Relaxed structures from a DFT study of the aqueous cleavage of the Si-Br bond of Si(SiH3)3-Br (a cluster model of silicon after a halogen's etch) by HF; 6 further explicit waters

They can include metastable forms and fragments. Learned potentials proposed many of the starting structures.

The reactants' complex (1 Br, 1 F, 22 H, 6 O and 4 Si atoms, singlet), relaxed in B3LYP-D4 in a continuum of water:
34
pbc="F F F"
Si -1.028 -2.835 -0.043
Si -0.808 -1.976 2.127
Si -1.535 0.21 2.56
Si 1.347 -2.348 2.983
Br -2.178 -3.319 3.424
F -0.927 0.139 -0.341
O -1.087 2.836 -0.521
O 1.822 -0.336 -2.824
O -0.75 0.022 -2.75
O 1.689 0.429 -0.199
O -1.207 2.528 -3.206
O 1.617 3.175 0.119
H 0.115 -2.445 -0.903
H -1.016 -4.319 0.085
H -2.315 -2.438 -0.664
H -2.804 0.522 1.861
H -1.788 0.283 4.027
H -0.486 1.205 2.233
H 1.711 -3.782 2.849
H 1.402 -1.963 4.417
H 2.33 -1.527 2.225
H -0.916 0.988 -3.039
H -0.167 3.082 -0.271
H -1.111 1.864 -0.366
H 0.244 -0.158 -2.885
H 2.087 -1.263 -2.929
H 1.946 -0.131 -1.863
H -0.875 0.032 -1.693
H 0.71 0.269 -0.151
H 2.083 -0.118 0.498
H -1.146 2.781 -2.243
H -0.472 2.985 -3.643
H 1.751 2.198 0.079
H 1.763 3.411 1.047

The products' complex (1 Br, 1 F, 22 H, 6 O and 4 Si atoms, singlet), relaxed in B3LYP-D4 in a continuum of water:
34
pbc="F F F"
Si 3.087 1.294 -3.097
Si 2.476 -0.842 -2.329
Si 2.565 -1.114 0.004
Si 0.568 -1.76 -3.354
Br 0.122 1.036 -1.322
F 3.724 -1.822 -2.881
O -3.168 1.779 2.789
O -4.093 0.132 0.869
O 0.783 2.237 1.68
O -1.814 -1.205 0.089
O -0.803 -1.497 2.594
O -0.801 0.968 3.274
H 2.09 1.858 -4.043
H 3.296 2.251 -1.981
H 4.381 1.179 -3.832
H 3.676 -2.058 0.325
H 2.852 0.161 0.707
H 1.316 -1.7 0.549
H -0.418 -2.254 -2.36
H -0.101 -0.794 -4.262
H 0.99 -2.93 -4.18
H 0.62 1.924 0.759
H -3.756 1.689 3.555
H -1.765 1.298 3.1
H -3.315 -0.366 0.521
H -3.551 1.188 2.083
H -4.46 0.599 0.103
H 0.582 3.186 1.665
H -1.224 -0.568 -0.381
H -1.867 -1.978 -0.494
H -1.14 -1.484 1.661
H 0.097 -1.855 2.533
H -0.768 -0.03 3.014
H -0.178 1.478 2.643

An intermediate (1 Br, 1 F, 22 H, 6 O and 4 Si atoms, singlet), relaxed in B3LYP-D4 in a continuum of water:
34
pbc="F F F"
Si -0.778 1.586 -2.826
Si 0.898 1.553 -1.189
Si 1.863 3.612 -0.63
Si 2.32 -0.307 -1.128
Br 2.488 2.021 -3.563
F -0.058 1.279 0.247
O -0.24 -2.052 2.816
O 0.208 -3.372 0.682
O 0.871 0.274 2.66
O -2.732 -1.491 2.661
O -2.438 -0.122 0.34
O -1.149 -2.02 -1.214
H -0.601 0.491 -3.812
H -0.809 2.888 -3.54
H -2.12 1.403 -2.197
H 1.475 4.68 -1.586
H 3.345 3.526 -0.572
H 1.394 4.04 0.722
H 2.143 -1.178 -2.318
H 2.029 -1.141 0.075
H 3.743 0.107 -1.032
H 0.581 0.678 1.817
H -3.039 -0.921 3.383
H -1.249 -1.842 2.807
H 1.838 0.226 2.597
H 1.147 -3.303 0.448
H -0.279 -2.904 -0.051
H 0.24 -1.151 2.75
H -2.733 -0.922 1.85
H -0.035 -2.586 1.952
H -1.682 0.498 0.363
H -3.163 0.368 -0.077
H -1.695 -1.363 -0.722
H -1.782 -2.556 -1.714

The reactants' complex (1 Br, 1 F, 22 H, 6 O and 4 Si atoms, singlet), relaxed in B3LYP-D4 in a continuum of water:
34
pbc="F F F"
Si -1.845 -1.883 0.992
Si 0.151 -2.144 2.2
Si 1.883 -3.146 0.972
Si 0.88 -0.296 3.451
Br -0.406 -3.709 3.81
F -2.394 1.952 -0.818
O -0.871 3.615 -2.431
O 0.4 -1.195 -2.417
O 1.687 2.741 -1.987
O -0.862 1.371 0.906
O 1.241 0.575 -0.472
O -2.006 0.136 -2.997
H -2.351 -3.245 0.681
H -2.845 -1.175 1.83
H -1.627 -1.148 -0.273
H 2.446 -2.174 0
H 1.361 -4.329 0.241
H 2.953 -3.58 1.907
H 1.578 0.688 2.588
H 1.826 -0.789 4.485
H -0.276 0.352 4.119
H 2.026 0.33 0.041
H -1.467 3.054 -1.892
H -1.137 3.448 -3.348
H 0.741 -0.637 -1.679
H 0.186 -2.047 -2.008
H 0.775 3.089 -2.158
H 2.153 3.462 -1.536
H -1.725 1.701 -0.037
H -0.618 2.16 1.416
H 1.493 1.381 -1.005
H -0.025 1.071 0.44
H -1.172 -0.344 -2.791
H -2.152 0.715 -2.227

An intermediate (1 Br, 1 F, 22 H, 6 O and 4 Si atoms, singlet), relaxed in B3LYP-D4 in a continuum of water:
34
pbc="F F F"
Si -2.102 -2.639 -0.109
Si -1.834 -0.42 0.583
Si -1.153 -0.068 2.793
Si -3.161 1.213 -0.44
Br -4.303 -0.982 1.888
F 2.646 2.23 -1.966
O 0.043 -0.627 -2.806
O 2.716 -0.146 -2.196
O 2.502 -1.148 0.315
O -0.21 -0.088 -0.243
O 1.034 2.043 0.237
O 2.913 1.057 2.006
H -3.348 -2.811 -0.897
H -0.96 -3.047 -0.98
H -2.125 -3.558 1.057
H 0.288 0.311 2.843
H -1.315 -1.307 3.594
H -1.928 1.031 3.422
H -3.705 2.172 0.555
H -2.339 1.994 -1.412
H -4.284 0.604 -1.197
H 2.696 1.187 -2.078
H -0.405 -0.011 -3.408
H -0.272 -1.511 -3.054
H 1.827 -0.387 -2.546
H 2.726 -0.526 -1.273
H 1.528 -1.123 0.299
H 2.738 -0.424 0.936
H 0.296 0.815 -0.055
H -0.142 -0.282 -1.228
H 1.567 2.243 -0.564
H 1.701 1.784 0.916
H 2.589 0.931 2.912
H 3.777 1.489 2.097
